Sr-doped polar orthorhombic HfO2 (Pca2₁) with Sr on 6.25% of cation sites and charge-compensating vacancies on 3.12% of O sites, (001) film at +2% biaxial strain, one quasi-random Hf30Sr2O62 cell, single domain, axis 1 the long one and 3 along the polarization as counted from fluorite by r²SCAN+rVV10 (remark: not checked against measurements) → elastic constant C44 85 GPa, elastic constant C55 61 GPa, elastic constant C66 92 GPa